First-principles data

Formula  Space group  System  Functional  Remark  Result
VZn₅Pt₃  Imm2  -  HSE06  -  V/N 14.5 Å³ per atom
SrMg2CrN4  Pmn21  S substituting for N (site 1 of 3), 1 in 16  r2SCAN+rVV10  -  net spin magnetic moment per cell 1 Bohr magnetons; maximum site-projected spin moment 0.780 Bohr magnetons
Sn2SSe3  Pmn21  -  MGGAC  -  harmonic mean of the directional hole effective masses 0.560 m0
MgZn4  C2/m  neutral Zn-on-Mg antisite, 30-atom cell  r²SCAN  -  mean radial shift ⟨Δr⟩ of the defect's first neighbours (negative if inward) -0.073 Å; largest atomic shift in the host crystal 0.133 Å
In₈Sn₃(1 0 0)  C2/m  5.1 Å thick layer  HSE06  doubtful: it includes the strain energy of another functional's geometry  E_surf 0.38 J/m2
copper(II) molybdate-III  P1̄  F substitutional on O (F(O)) (next to 1 Cu and 1 Mo), 1-in-16 replacement  PBEsol  not the ground state  ΔE_sub -1.32 eV
MgRuNiAl  F-43m  -  r2SCAN+rVV10  -  V/N 13.1 Å³ per atom
V₂In  I4/mmm  -  HSE06  -  elastic stiffness coefficient c33 210.5 GPa; elastic stiffness coefficient c44 116.5 GPa; Hill-averaged Poisson ratio 0.239; aggregate compressional wave velocity VP 5.982 km/s; polycrystalline transverse sound velocity 3.505 km/s; elastic Debye temperature θD 461.7 K
Ti₃Ru(0 1 0)  Cmcm  13.3 Å thick layer  SevenNet-0 (machine-learned potential)  -  E_surf 1.69 J/m2
Pt₈Al  -  thin film exposing the (100) face, around 8 Å thick, {110} surface in the parent cubic setting  HSE06  -  work function Φ 5.22 eV
HfNbAu  P4/nmm  -  r²SCAN  -  lattice parameter along the a axis 3.448 Å; lattice constant c 9.473 Å
CsRb₃Hg₄  P1  -  r²SCAN  -  V/N 44.2 Å³ per atom
Sc₁₀Ga₃As₃  P6̄2m  -  HISS  doubtful: the average over energy may be far from the value at the Fermi level itself, and can even change the other way  average DOS within approximately ±0.4 eV of the Fermi level 0.403 states/eV per atom
Ba2HfSe4  P21/m  Ta substituting for Hf, 1 in 4  HSE06  -  theoretical largest gap near EF 2.040 eV; theoretical HOMO-LUMO energy gap ΔEHL 0.829 eV; net spin magnetic moment per cell 1 Bohr magnetons; maximum site-projected spin moment 0.537 Bohr magnetons
Sr₃YPd₈  Cm  neutral vacancy on the Sr sublattice (V(Sr)) (next to 12 Pd, 3 Sr and 1 Y), pure-element reservoirs, 36-atom supercell  PBEsol  -  E_form 1.37 eV
LaIr3Pt2  P6/mmm  Ba substituting for La, 1 in 6  HSE06  -  average DOS within approximately ±0.4 eV of the Fermi level 0.562 states/eV per atom